First-principles data

[HSE06 on r2SCAN geometries] SiC (P6_3mc), In_Si at the Si core of the basal-plane 90° Shockley partial dislocation, 4H polytype, Burgers vector 1/3⟨1-100⟩, line along ⟨11-20⟩, glide plane (0001), core structure: glide set, with the single-period reconstruction, one defect per 12.3 Å of line (remark: not checked against measurements): most stable charge state at the dislocation core with the Fermi level at mid-gap = -1 e, equilibrium charge state q in the bulk for E_F = E_VBM + E_g/2 = -1 e, ε(+1/-1) − E_VBM,bulk at the core = 1.18 eV, charge transition level ε(0/-1) in the bulk, relative to the VBM = 0.37 eV
[rev-vdW-DF2//r2SCAN+rVV10] hydroxylated α-cristobalite SiO2(101) with 4.9 single silanols per nm², reaction O-Zr(NEtMe)3* + O3 → O-Zr(NEtMe)2(NMeCHMe-OOOH)* (oxidant's insertion; following O-H* + Zr(NEtMe)4 → O-Zr(NEtMe)3* + HNEtMe; the grafted Zr is bonded to one O and one OH of the surface), 1.63 nm² cell (remark: not checked against measurements; a higher saddle may lie on the way; a spin crossing wasn't calculated; one determinant describes ozone poorly): transition-state energy relative to the separated reactants = -1.14 eV, backward barrier from an intermediate = 1.26 eV
[r2SCAN ΔSCF on r2SCAN+rVV10 geometries] fluorinated monoclinic HfO2(001), with 7.6 bridging F per nm², surface F atom (bonded to Hf; 0.9 Å above the adsorbate-free surface's top heavy atom) beside reacted F2 (split into 2 × F (on Hf)), coverage 0.95 per nm² (remark: its lab check passed, but had no case like this; one of several forms of this termination; the surface is metastable, as it has a lower form; other products may be lower): BE(F 1s) relative to E_vac of the surface prior to adsorption (single-line experimental calibration) = 690.39 eV
[LAK on r2SCAN geometries] non-crystalline In2O3, O atom (bonded to 3 In; to 4 In without the defect; 3.63 Å from the defect) at interstitial H (charge +1; as a hydroxyl; nearest metals In at 2.4 Å, In at 2.7 Å, In at 2.7 Å, In at 2.8 Å and In at 2.8 Å) (remark: such values missed their lab check; a learned potential made the glass): ¹⁷O C_Q = 3.21 MHz
[optB88-vdW//rev-vdW-DF2] AlI on the Al-terminated (10-11) surface of Ni2Al3 (remark: the same calculation in rev-vdW-DF2 missed its lab check on binding energies): free energy of adsorption with harmonic vibrational contributions at 200 °C and 10 Pa = -1.08 eV, free energy of adsorption with harmonic vibrational contributions at 300 °C and 10 Pa = -0.83 eV, free energy of adsorption with harmonic vibrational contributions at 400 °C and 10 Pa = -0.58 eV
[binary-encounter-Bethe (BEB) theory on Hartree-Fock orbitals with an ωB97M-V threshold] gaseous SbCl3(NMe3), name: trichloro(trimethylamine)antimony (remark: not checked against measurements): position of the maximum in the electron ionisation cross-section = 72 eV
[r2SCAN+rVV10] glassy La2Hf2O7, reaction Hf-O + H2 → Hf-H + H-O of one molecule with one Hf-O bond, at one 2.15 Å bond picked for a low transition state and for a low product, with the attacked Hf bonded to 6 O, and the leaving O to 2 Hf and 2 La at angles of 90°, 123° and 126° to the bond, with the molecule beside it, before it reacts (remark: a learned potential made the glass; other bonds change too): interatomic distance from the attacked Hf center to the leaving-group O = 3.87 Å, distance of the molecule's attacking hydrogen atom from the attacked hafnium atom = 2.42 Å, H···H distance (attacking atom of the molecule to transferred atom) = 0.77 Å, distance of the transferred hydrogen atom from the leaving oxygen atom = 2.20 Å
[HSE06-D3(BJ)//r2SCAN+rVV10] adsorbate-free GaN(10-10), etch step PF3(g) → F (on 1 Ga) + PF2 (on 1 Ga and 1 N), with the surface's Ga-N formed, and Ga-N parted (PF3 breaking its P-F bond), 0.99 nm² cell (remark: not checked against measurements; the path starts from an adduct; the saddle covers only a later part of the step; the saddle covers only part of the step): backward barrier = 1.52 eV
[optB88-vdW//rev-vdW-DF2] the reaction Ru(acac)3* + O* → Ru(CH3C(O)CHC(CH2)O)(acac)2* + OH* on Ru(0001) precovered with 5.0 O per nm², 1.59 nm² cell, acac: acetylacetonate (remark: the same calculation in rev-vdW-DF2 missed its lab check on clean surfaces' barriers): activation energy relative to the separately adsorbed reactants = 0.96 eV
[PW6B95-D3(BJ)//ωB97X-D3(BJ)] gas-phase oxygen transfer NbCp(CO)3 + N2O → NbOCp(CO)3 + N2 (remark: the same calculation in ωB97M-V missed its lab check on activation energies; a far lower saddle may exist): H(TS) − H(separated reactants) at 298 K on the singlet (S = 0) surface = -16.5 kJ mol⁻¹
[r2SCAN] cubic Y2O3, Al–Ge defect pair (AlY–GeY), charge -1, C1 symmetry, atom: the defect's Al, with 4 O as neighbours: Einstein frequency along the stiffest axis (all other atoms fixed) = 475 1/cm, Einstein wavenumber along the intermediate principal axis (all other atoms fixed) = 435 1/cm, Einstein wavenumber along the softest principal axis (all other atoms fixed) = 409 1/cm
[PBEsol at r2SCAN's lattice] AlN (aluminum nitride), Ga–N defect pair (Ga_Al–N_i), charge +1, Cs symmetry, local vibrational mode: the only one, mainly a stretch of N-N: ν_harm = 1497 1/cm
[HSE06] baddeleyite (ZrO2), C–Si defect pair (CO–SiZr), charge -1, spin 1/2, on the O site with 4 Zr at a mean 2.21 Å, about C1 symmetry, nucleus: Si with 3 O at 1.66 to 1.73 Å and 1 C at 1.86 Å, part of the defect, 1.86 Å from the atom with the most spin (remark: this charge is never the stable one): ∫(ρ↑ − ρ↓) dV over the atom's Voronoi cell = 0.004 electrons, s-projected spin magnetization within the atom's PAW sphere = -0.005 electrons, PAW-sphere p spin population of the atom = -0.004 electrons, N_d↑ − N_d↓ in the atom's PAW sphere = 0.005 electrons
[r2SCAN-D4/SMD//B3LYP-D4] aqueous cleavage of the Si-O bond of Si(OH)3-OAs(OH)2 (a cluster model of arsenic-doped oxide) by two HF, 3 further explicit waters, etchant at 1 mol/L, its parts already together, associative path (remark: this method missed its lab check; the change with temperature is unreliable): log10(k_Eyring/s⁻¹) per bond at 80 °C with 1 mol/L pre-associated etchant = 4.0
[r2SCAN+rVV10] Ru₁ on 1.5% biaxially strained (tensile) graphene (remark: this method missed its lab check on barriers): lowest hopping diffusion barrier = 0.557 eV
[rev-vdW-DF2] cyclo[C(CHO)CHCHCHCH] adsorbed on Rh(100): nearest surface Rh distance from adsorbate O = 2.07 Å, nearest surface Rh distance from adsorbate C = 2.11 Å, d_O–C of the adsorbed species = 1.32 Å, maximum C-C bond length within the adsorbate = 1.48 Å
[harmonic transition-state theory on RPBE//rev-vdW-DF2] the reaction H2* + Cl* → HCl* + H* on Si-terminated tetragonal MoSi2(112) precovered with 8.1 Cl per nm², 1.24 nm² cell (remark: the surface itself rearranges; the layer rearranges into a lower form than its reference; the layer has a lower arrangement that the search missed; may include a further rebuilding of the surface): 200 °C forward rate constant per site at unit coverages, log10(k/s⁻¹) = -4.4, 300 °C forward rate constant per site at unit coverages, log10(k/s⁻¹) = -2.0, 400 °C forward rate constant per site at unit coverages, log10(k/s⁻¹) = -0.3, common logarithm of the rate constant of the back reaction in s⁻¹ per site, at 300 °C and unit coverages = -4.7
[r2SCAN+rVV10] one Ca atom on unsupported 1H-MoS2 monolayer with three S columns removed around a single ring, at the transition state for passing through: distance from the sheet's mid-plane = 2.29 Å, Q_B(Ca) = 1.47 e, local magnetic moment on the Ca atom from Hirshfeld partitioning = 0.07 μ_B, total magnetic moment = 0.0 μ_B, shortest Ca-S distance = 2.70 Å, shortest Ca-Mo distance = 3.01 Å
[binary-encounter-Bethe (BEB) theory on G0W0 levels//ωB97X-D3(BJ)] gaseous InMe2(OiPr), name: isopropoxodimethylindium (remark: not checked against measurements): position of the maximum in the electron ionisation cross-section = 76 eV
[PBEsol + non-self-consistent spin-orbit coupling on rescaled r2SCAN geometries] Al3Hf (I4/mmm), free-standing 1.99 nm thick (001) film, D022 structure, 9 atomic layers, both faces Al-terminated, 300 K, current along [110] (remark: not checked against measurements): ballistic conductance per unit width = 9.79 G₀/nm, conductance per unit cross-section in the ballistic limit = 0.381 ×10¹⁵ S/m², (G_bal/A)/(G_bal/A)_bulk = 0.836, conductivity relative to bulk at the same constant relaxation time = 0.590
[r2SCAN+rVV10] short-circuited Mo(110)/wurtzite Al0.67Sc0.33N(0001)/Mo(110) capacitor, 8 cation planes thick, ordered alloy with zigzag chains of the rarer cation, bcc Mo strained to fit the film, abrupt single-domain model, with 1/3 N added for each outermost cation at its top interface, polarized toward the top interface, at the interface that the polarization points toward (remark: not checked against measurements): film–electrode spacing, measured from the outermost cations to the first electrode plane = 2.90 Å, interface-plane rumpling on the electrode side = 0.33 Å, QTAIM charge per unit area on the closer half of the electrode = 1.36 e/nm², average Bader charge per N atom in the film's outermost N layer = -2.04 e, maximum N–cation rumpling at the film's termination (positive for N outward) = 1.74 Å
[BEEF-vdW on rescaled rev-vdW-DF2 geometries] inward diffusion of N at the stepped Mo(321) surface, the most weakly bound atom of an adsorbed layer of 5.4 N atoms/nm² (3 per cell), with the others left on the surface, from its most stable site up to 2.15 Å deep to that 2.15 to 4.3 Å deep (remark: not checked against measurements): overall ΔE‡ (no ZPE correction) = 1.57 eV
[RPBE at r2SCAN's lattice] Si, S–Te defect pair (SSi–TeSi), charge 0, C3v symmetry: mean S–Si distance over 3 neighbors of the defect S atom in a 64-site cell with one k-point = 2.324 Å
[r2SCAN molecular dynamics] rearranged form of amorphous Si3N4 with F and NH, one impact of a neutral 25 eV Br atom, incident along the normal, aimed at a point 0.1 Å from the highest Si atom, on a line that passes 0.69 Å from F 0.6 Å above the top and 0.10 Å from Si 0.8 Å below the top, slab at 0 K, depths below the host's highest atom, negative above it (remark: one trajectory, not a mean; a learned potential made the glass): distance between the projectile and the closest atom at time 46.8 fs = 2.07 Å, distance between the projectile and the closest atom at time 62.8 fs = 1.95 Å, distance between the projectile and the closest atom at time 103.3 fs = 1.73 Å, distance between the projectile and the closest atom at time 144.4 fs = 1.84 Å, distance between the projectile and the closest atom at time 185.3 fs = 1.89 Å, distance between the projectile and the closest atom at time 225.3 fs = 1.89 Å
[HSE06 on r2SCAN geometries] amorphous InGaZnO_x (In/Ga/Zn molar ratio 3/1/1), O atom (bonded to 4 In; 3.92 Å from the defect) at an O vacancy holding two H (charge +2; as one H on metal and a hydroxyl; the missing O was bonded to 2 In and 1 Ga; nearest metals Ga at 1.7 Å, In at 2.3 Å, In at 2.9 Å, In at 3.3 Å and Zn at 3.4 Å) (remark: such values missed their lab check; a learned potential made the glass; includes a lasting rearrangement of the glass): ¹⁷O C_Q = -1.99 MHz
[LAK on r2SCAN geometries] amorphous In-Zn oxide (In:Zn = 1:5), Zn atom (bonded to 4 O at 1.91 to 2.02 Å), defect-free, quenched sample 4 (remark: such values missed their lab check; a learned potential made the glass): zinc-67 quadrupolar coupling C_Q = -20.7 MHz
[r2SCAN] a-Ga-Zn-O (cation ratio Ga:Zn = 2:1), Zn atom (bonded to 4 O; 3.64 Å from the defect) at an O vacancy holding one H (charge -1; as H on metal; the missing O was bonded to 3 Ga; nearest metals Ga at 1.6 Å, Ga at 1.7 Å, Ga at 2.2 Å, Zn at 3.3 Å and Ga at 3.5 Å) (remark: not checked against measurements; a learned potential made the glass; metals trap two of the electrons; without the cell's charged background, about 0.2 eV higher per unit of positive charge; with the core hole its sign may differ): initial-state Zn 1s core-level binding energy shift relative to the Zn average in the defect-free film = -0.25 eV, initial-state Zn 1s core-level binding energy shift relative to the same atom in the defect-free structure = -0.04 eV
[r2SCAN] single Sn impurity in phosphosilicate glass at 1 P : 8 Si, charge +3, Fermi level at mid-gap, mean over cells' lowest sites (remark: not checked against measurements; the glass is a bond-switching model; charge or spin leaves the guest in some cells): E_sol (ref. bulk Sn) = 6.42 eV, insertion energy relative to an isolated Sn atom = 3.29 eV
[PBEsol ΔSCF on r2SCAN+rVV10 geometries] bare α-Al2O3(0001), B atom (in BCl2; bonded to 2 Cl, and to O of the surface) of the adsorbed product of the step BCl3 → BCl2* + Cl*, coverage 0.73 per nm² (remark: not checked against measurements; the product may have lower forms; less sure, as electrons probably drifted into a level that the hole pulls down): B 1s binding energy shift relative to B bonded to 3 Cl in gas-phase BCl3 = -0.43 eV
[r2SCAN on r2SCAN+rVV10 geometries] freestanding Hf0.5Zr0.5O2 membrane with (-111) faces and 6 cation layers, derived from the monoclinic P21/c polymorph, Hf and Zr in alternate planes, bare, doped with 1 Ba for Hf and 1 O vacancy per 44 Å² cell, dopants in the second cation layer (remark: not checked against measurements): incorporation energy per Ba dopant from rocksalt BaO, with monoclinic HfO2 as by-product = 1.706 eV per Ba, change in E_vac(dopant side) − E_vac(far side) due to doping = -0.61 eV
[r2SCAN molecular dynamics] InP (F-43m), recoiling P atom, bonded to 4 In, 144-atom cell at 0 K, kicked along [-0.2 -1 -0.57], 29° from pointing at a bonded neighbour, on a line that passes 1.2 Å from the In atom 2.2 Å ahead (remark: not checked against measurements): E_stored (relaxed defects, E_PKA = 14.3 eV) = 5.24 eV
[r2SCAN] tantalum diffusion in bulk face-centered cubic iridium (remark: this method missed its lab check): energy barrier for migration of the pair formed by Ta on an Ir site and an Ir vacancy = 2.84 eV